Task: estimate the DFT-r2SCAN result for Fe₂IrSi (iron iridium silicide) (space group Immm, orthorhombic).
Answer: states at the Fermi level 0.41 per eV per atom

Q: What does r2SCAN+U give for Ba₂Cu₂VF₁₂ (barium copper vanadium fluoride) (space group P-1, triclinic)?
A: The energy above hull is 7 meV/atom and the density is 4.94 g/cm³.

Q: What does DFT-r2SCAN give for the Ho-Ni-Sn compound Ho₂NiSn₆ (space group Cmmm, orthorhombic)?
A: The plasma frequency is 4.51 eV, the rms Fermi velocity is 7.84 ×10⁵ m/s, the resistivity times mean free path is 20.0 ×10⁻¹⁶ Ω m², the lowest plasma frequency is 2.57 eV, the highest plasma frequency is 5.49 eV and the resistivity times mean free path along best axis is 13.6 ×10⁻¹⁶ Ω m².

Task: estimate the DFT-r2SCAN result for AgNiS2 (space group R-3m).
Answer: mean Bader charge (Ag) 0.31 e, mean Bader charge (Ni) 0.80 e and mean Bader charge (S) -0.55 e

Task: estimate the r2SCAN+rVV10 result for CsAlThS₄ (cesium aluminum thorium sulfide) (space group P2₁/m, monoclinic).
Answer: mean Bader basin volume (Cs) 38.4 Å³, mean Bader basin volume (Al) 4.8 Å³, mean Bader basin volume (Th) 20.8 Å³ and mean Bader basin volume (S) 32.5 Å³

Task: estimate the r2SCAN+U result for MnWO₄ (manganese tungsten oxide) (space group P2₁/c, monoclinic).
Answer: bulk over shear modulus 1.93, longitudinal sound speed 6.15 km/s, transverse sound speed 3.40 km/s, mean sound speed 3.79 km/s, Debye temperature 498 K and minimum lattice thermal conductivity 1.4 W/(m K)

Task: estimate the DFT-r2SCAN result for Pu3CSb (space group Pm-3m).
Answer: permittivity at 633 nm (ε1) 7.0 and permittivity at 633 nm (ε2) 17

Q: What does DFT-r2SCAN give for YSc₃As₄ (yttrium scandium arsenide) (space group Cmmm, orthorhombic)?
A: The interband ε2 (3 eV) is 12 and the interband ε2 (5 eV) is 8.1.